Computed values

tetragonal strontium titanium oxide, substitutional Os on the Ti site, charge +2, spin 1, about C1 symmetry, nucleus: Sr with 12 O at 2.66 to 2.88 Å, 3.42 Å from the atom with the most spin, mean of 2 alike by PBEsol on HSE06 geometries (remark: some of the distortion may be the host's own; the isotropic part lacks core polarization) => isotropic ⁸⁷Sr hyperfine coupling a -0.87 MHz, axial ⁸⁷Sr hyperfine coupling b (A∥ = a + 2b) -0.14 MHz